DFT results

We ran DFT (LDA) on Al2Ga4As3I3 [Cm] (remark: doubtful: it includes the strain energy of another functional's geometry) and found that its energy of formation is -0.3 eV per atom.
We ran DFT (LDA) on SrCaMg2O8 [P-1] (remark: doubtful: it includes the strain energy of another functional's geometry) and found that its energy of formation is -2.1 eV per atom.
When SnPbO2 [No. 25] is calculated with rVV10, the energy of formation is -1.3 eV per atom.
We ran PET-MAD-S 1.6 (machine-learned potential) on 3C-SiC and found that its energy of formation is -0.3 eV per atom. Experiment gives SiC (F-43m) a formation enthalpy of -65.3 kJ/mol (cubic, beta, 298.15 K).